First-principles data

| Compound | Space group | Functional | Result |
|---|---|---|---|
| yttrium osmium boride Y$_{3}$Os$_{8}$B$_{6}$ | Fmmm | r2SCAN | N(E$_{F}$) with SOC 0.57 per eV per atom; E$_{coh}$ (SOC) 6.99 eV atom⁻¹ |
| Pd-Pt-Cu compound Pd$_{5}$Pt$_{2}$Cu$_{4}$ | C2/m | r2SCAN | Pd 4d contribution to N(E$_{F}$) in states per eV per Pd atom 1.06; Pt 5d contribution to N(E$_{F}$) in states per eV per Pt atom 1.30; Cu 3d contribution to N(E$_{F}$) in states per eV per Cu atom 0.35 |
| Mg-Rh compound MgRh$_{2}$ | Cm | r2SCAN | real part of the dielectric constant at a wavelength of 633 nm -13; absorptive part ε$_{2}$ of the complex permittivity for 633 nm light 26 |
| Mg$_{3}$BaGeN$_{4}$ | Cm | r2SCAN | C$_{46}$ -6.9 GPa |
| Sc$_{2}$CSe | R-3m | r2SCAN | enthalpy of formation -1.38 eV atom⁻¹ |
| strontium rhodium boride Sr$_{2}$Rh$_{5}$B$_{4}$ | Fmmm | r2SCAN | imaginary dielectric function ε$_{2}$ (interband only) at 0.5 eV 35; imaginary dielectric function ε$_{2}$ (interband only) at 0.75 eV 23; imaginary dielectric function ε$_{2}$ (interband only) at 1 eV 20; imaginary dielectric function ε$_{2}$ (interband only) at 1.25 eV 18; imaginary dielectric function ε$_{2}$ (interband only) at 1.5 eV 24; imaginary dielectric function ε$_{2}$ (interband only) at 2 eV 17 |
| silver copper selenide AgCuSe$_{2}$ | C2/m | r2SCAN | theoretical E$_{g}$ 0.00 eV |
| C$_{10}$H$_{12}$INO$_{6}$S | P1 | r²SCAN+rVV10 shifted to the HSE06 gap | refractive index n (λ → ∞) 1.78; ion-clamped dielectric constant 3.18; refractive index at a wavelength of 589 nm 1.82; long-wavelength birefringence 0.144; refractive-index anisotropy at 589 nm 0.156; Abbe number V$_{d}$ 28 |
| Sc-Zr-Ag compound Sc$_{2}$Zr$_{2}$Ag | I4/mmm | r2SCAN | atomic volume 22.1 Å³ per atom |
| gadolinium yttrium phosphide GdYP$_{2}$ | R-3m | r2SCAN | atomic volume 23.3 Å³ per atom |
| potassium lithium tantalum oxide K$_{2}$LiTaO$_{4}$ | I-4 | r2SCAN | atomic volume 16.3 Å³ per atom |
| Ta-Ru-Rh compound Ta$_{3}$RuRh$_{2}$ | Imma | r2SCAN | Ta 5d contribution to N(E$_{F}$) in states per eV per Ta atom 0.98; Ru 4d contribution to N(E$_{F}$) in states per eV per Ru atom 0.55; Rh 4d contribution to N(E$_{F}$) in states per eV per Rh atom 0.50 |